DFT results

Within r²SCAN with half a core hole, an O atom (neighbours Zn at 1.94 Å (which has 4 O), In at 2.07 Å (6 O), In at 2.18 Å (6 O), In at 2.34 Å (6 O); 3.59 Å from the defect) at an O vacancy (charge +2; the missing O was bonded to 2 Ga and 1 Zn; nearest metals Zn at 1.9 Å, Ga at 2.1 Å, Ga at 2.7 Å, In at 3.6 Å and Ga at 3.8 Å) in amorphous form of InGaZnO₄ (broadened by 1 eV, energy scale aligned to the experimental peak of ZnO) (remark: such values missed their lab check; a learned potential made the glass; includes a lasting rearrangement of the glass) is found to have a rising-edge energy at 0.25 Mb in the O K-edge absorption spectrum of 531.55 eV, a center of mass of the O K-edge XAS spectrum between 528 and 548 eV of 538.80 eV, a 1st peak energy in O K-XANES (of 3 peaks) of 533.6 eV, an energy of the 2nd of 3 maxima in the oxygen K-edge X-ray absorption spectrum of 537.4 eV and an energy of the 3rd of 3 absorption maxima at the oxygen K edge of 540.3 eV.